Computed values

Sr₃Cu₂O₄I₂ (#139) by DFT-HSE06 => theoretical VBM–CBM gap 2.03 eV
SmCuTeS (#61) by r2SCAN shifted to the HSE06 gap => refractive index along the a axis at 589 nm 3.65, b-axis refractive index at 589 nm 3.58, refractive index along the c axis at 589 nm 3.74
TiMnCu₄Zn₂ (#123) by DFT-r2SCAN => Zn 3d orbital occupancy per atom 10, occupied Zn 3d band center relative to the Fermi level -7.38 eV
12L-perovskite Ba₄GdIr₃O₁₂ by DFT-r2SCAN => largest local spin moment inside an integration sphere 6.81 Bohr magnetons
C7H12Cl3NO4 (P-1) by r2SCAN+rVV10 => C 2p orbital occupancy per atom 2.6, C 2p-band center vs. VBM (occupied states) -4.30 eV, H 1s orbital occupancy per atom 0.6, H 1s-band center vs. VBM (occupied states) -4.89 eV, O 2p orbital occupancy per atom 4.7, O 2p-band center vs. VBM (occupied states) -2.92 eV
Sc₄GePSe₂ (#10) by DFT-r2SCAN => DOS at EF 0.25 per eV per atom
Y₄CuTeSe₂ (#10) by r2SCAN+rVV10 => average atomic basin volume of yttrium from Bader analysis 16.6 Å³, average atomic basin volume of copper from Bader analysis 31.3 Å³, average atomic basin volume of tellurium from Bader analysis 37.8 Å³, average atomic basin volume of selenium from Bader analysis 32.2 Å³
Cs₂Na₂NpTe₄ (#12) by r2SCAN+rVV10 => CBM effective mass 5.90 m₀